{"formula": "amorphous oxide with a metal composition of In:Ga:Zn = 2:1:3", "case": "O atom (bonded to 2 In, 1 Ga and 1 Zn; 3.38 Å from the defect) at an O vacancy holding one H (charge +1; as H on metal; the missing O was bonded to 1 In and 2 Zn; nearest metals Zn at 1.8 Å, In at 2.0 Å, Zn at 2.6 Å, Zn at 3.4 Å and Zn at 3.4 Å)", "xc": "DFT-r2SCAN", "remark": "not checked against measurements; a learned potential made the glass; without the cell's charged background, about 0.2 eV higher per unit of positive charge; with the core hole its sign may differ", "initial-state O 1s core-level shift (CLS) from the mean O binding energy in the defect-free film [eV]": 0.58, "initial-state ΔBE(O 1s) vs. the same atom without the defect [eV]": 0.10}
{"formula": "Si0.75Ge0.25(001)/SiO2 heterostructure with the Si0.75Ge0.25 epitaxially strained to Si", "case": "Si vacancy (charge -1; spin moment 1 μB; 8.9 Å into the Si0.75Ge0.25 from the interface; nearest its centre are Si at 1.5 Å, Si at 2.0 Å and Si at 2.1 Å) in a stack", "xc": "PBEsol on HSE06 geometries", "remark": "atoms' shifts narrowly missed their lab check; one small model of the interface; the alloy is an ordered stand-in", "defect-induced initial-state Ge 2p binding-energy shift for one atom 3.6 Å from the defect center (higher-valued of 2 site types at that distance) [eV]": -0.19, "initial-state shift in the 2p binding energy of one silicon atom caused by the defect centered 3.6 Å away [eV]": -0.07, "initial-state shift in the 2p binding energy of one silicon atom caused by the defect centered 3.7 Å away [eV]": -0.14, "defect-induced Si 2p BE shift without final-state effects (one atom 3.8 Å from the defect center, lower signed value of the 2 site types there) [eV]": -0.42, "defect-induced initial-state Si 2p binding-energy shift for one atom 3.8 Å from the defect center (higher-valued of 2 site types at that distance) [eV]": -0.34, "initial-state shift in the 2p binding energy of one germanium atom caused by the defect centered 3.8 Å away [eV]": -0.35}
{"formula": "Co", "sg": "P63/mmc", "case": "cleavage through a sheet of Ca on Co sites in the (0001) plane, 4.78 Ca per nm² or 1 per 4 primitive cells of the plane, neutral cell, cut between atomic planes 1.98 Å apart", "xc": "DFT-PBEsol", "remark": "this method missed its lab check", "change in relaxed ideal work of fracture per Ca atom (energy at the new surface minus that in the bulk, negative if embrittling) [eV]": -3.96, "change in relaxed work of separation ΔW_sep/W_sep,0 relative to the pure crystal [%]": -59.8}
{"formula": "bilayer of a-Al2O3 on top of a-InGa3Zn2O8", "case": "Zn atom (bonded to 4 O at 1.89 to 2.10 Å; 1.3 Å from the defect's centre; 2.1 Å into the amorphous InGa3Zn2O8 from the interface) at a Ga vacancy with added H (charge -2; 1.6 Å into the amorphous InGa3Zn2O8 from the interface) in a stack", "xc": "r2SCAN ΔSCF on HSE06 geometries", "remark": "atoms' shifts narrowly missed their lab check; one small model of the interface; includes a wider rearrangement of the stack; atoms move off their sites", "Zn 2p core-level shift with respect to the mean binding energy in the interior of a-InGa3Zn2O8 without the defect [eV]": -0.84}